{"compound": "uncovered (0001) face of cobalt", "system": "surface Co atom (bonded to 9 Co, and to Cl of the adsorbate; level with the adsorbate-free surface's top heavy atom; one of 6 alike) beside reacted Si(nPr)Cl3 (split into C3H7ClSi (on Co) and 2 × Cl (on Co)), at a coverage of 1.19/nm²", "method": "r2SCAN on r2SCAN+rVV10 geometries", "remark": "other products may be lower", "ground-state Bader charge of Co [e]": 0.15, "Bader charge on core-ionised Co, counting the hole's positive charge [e]": 0.02, "local spin magnetic moment on Co in the ground state [μB]": 1.88, "on-site spin magnetic moment μs of Co (XPS final state, with core hole) [μB]": 0.55}
{"compound": "clean Si-Co-Si trilayer-terminated CoSi2(111)", "system": "surface Co atom (bonded to 7 Si, and to S of the adsorbate; 0.2 Å below the adsorbate-free surface's top heavy atom) beside intact adsorbed SOCl2, at a coverage of 0.91/nm²", "method": "r2SCAN on r2SCAN+rVV10 geometries", "remark": "at best metastable, as a reacted form is lower", "ground-state Bader charge of Co [e]": -0.61, "Bader charge on core-ionised Co, counting the hole's positive charge [e]": -0.42}
{"compound": "Cu", "space_group": "Fm-3m", "system": "Co on Cu's site at the coherent twin boundary on (111)", "method": "DFT (r2SCAN)", "remark": "an electronic state is unsure", "Bader charge on Co at the site closest to the fault plane [e]": 0.18, "nearest-neighbour distance of Co at the site closest to the fault plane [Å]": 2.522, "Bader charge on Co in the bulk-like region far from the fault [e]": 0.19, "dNN(Co) far from the fault [Å]": 2.531, "relaxation volume at a bulk-like site far from the fault plane [Å3]": 0.5}
{"compound": "interstitially incorporated Co in amorphous CaMgSi2O6", "system": "q = 0 e, averaged over the simulation cells", "method": "DFT (r2SCAN)", "remark": "a learned potential made the glass", "Q_Bader(Co) at the initial minimum of the migration path [e]": 0.66, "net spin moment at the initial site of the migration path [μB]": 2, "distance from Co to its nearest atom at the start of migration [Å]": 1.89, "E_strain of the glass (initial state of migration) [eV]": 4.89}
{"compound": "an extra Co atom in hydrogenated amorphous silicon carbonitride (SiCN:H) with 39% H", "system": "charge +2, mean over cells' lowest sites", "method": "DFT (r2SCAN)", "remark": "the glass is a bond-switching model", "QB(Co) [e]": 1.03, "spin moment of the whole cell (N↑ − N↓) [μB]": 2.5}
{"compound": "one cobalt atom on a suspended hexagonal BN single layer with a four-atom nanopore centred on a missing B site, its three neighbours also missing", "system": "relaxed adsorption geometry", "method": "r2SCAN+rVV10", "QB(Co) [e]": 0.17, "Hirshfeld magnetic moment of Co [μB]": 1.19, "spin moment of the whole cell (N↑ − N↓) [μB]": 1, "shortest Co-B distance [Å]": 1.96}
{"compound": "one Co atom on free-standing graphene with a four-atom hole (one C and its three neighbours) whose 6 rim atoms each carry one H", "system": "where it lands", "method": "r2SCAN+rVV10", "QB(Co) [e]": 0.67, "Hirshfeld magnetic moment of Co [μB]": 1.76, "spin moment of the whole cell (N↑ − N↓) [μB]": 1, "shortest Co-C distance [Å]": 2.00}